Q: What does optB88-vdW//rev-vdW-DF2 give for the RuH$_2$(PF$_3$)$_4$ + O$_3$ reaction RuH$_2$(PF$_3$)$_4$(g) + 4 O$_3$(g) → Ru(s) + 4 POF$_3$(g) + H$_2$(g) + 4 O$_2$(g) (remark: this method missed its lab check, putting depositions too far uphill)?
A: The reaction free energy at 200 °C with each gas at 1 bar is -16.95 eV, the reaction free energy at 300 °C with each gas at 1 bar is -17.47 eV and the reaction free energy at 400 °C with each gas at 1 bar is -17.98 eV.